DFT results

1. hydroxylated α-cristobalite SiO₂(101) (single silanols, 4.9 OH/nm²), band of the rock of CH3 bonded to Si (the highest in wavenumber of 3 such; 3 modes per cell) at the reacting site before the step O-SiMe3* + Al2Me6 → O-Al2Me5* + SiMe4 (earlier: SiMe3(NMe2) binds at O-H and loses NMe2 as HNMe2), slab model with a cell area of 1.6 nm²: PBEsol (remark: not checked against measurements; rough, from few k-points) infrared intensity (per cell, summed over both in-plane directions) 350 km/mol